First-principles data

## Sr2ScZrO6 (C2/m)
r2SCAN meta-GGA results
crystal density: 4.89 g/cc

## Y2Sc2Si2O (I4/mmm)
r2SCAN meta-GGA results
imaginary part of the dielectric constant due to interband transitions at 3 eV: 9.0
imaginary part of the dielectric constant due to interband transitions at 5 eV: 7.0

## Y6RhAg5 (Cmmm)
r2SCAN meta-GGA results
Drude plasma energy ħΩ_p: 4.13 eV
RMS Fermi velocity: 4.80 ×10⁵ m/s
ρ_0λ product: 14.9 ×10⁻¹⁶ Ω m²
minimum plasma frequency: 3.73 eV
ω_p,max: 4.54 eV
resistivity × MFP along the best axis: 12.8 ×10⁻¹⁶ Ω m²

## BaLaON (Pmc2_1)
r2SCAN meta-GGA results
conduction-band effective mass: 0.50 m0